Computed values

Crystal; System; Functional; Intrinsic atomic orbital (IAO) charge of the Ge atom [e]; Intrinsic atomic orbital charge on the L-lactate ligand [e]; IAO charge per coordinated OH group (avg.) [e]; IAO charge on the most positive H [e]
[Ge(C3H4O3)(OH)4]²⁻ anion in water; "octahedral, singlet, ligand bound by 1 alcohol O and 1 carboxyl O; ligand, in any protonation state: L-lactate"; ωB97M-V/SMD//B3LYP-D4 with no outer waters; 1.64; -1.31; -0.58; 0.380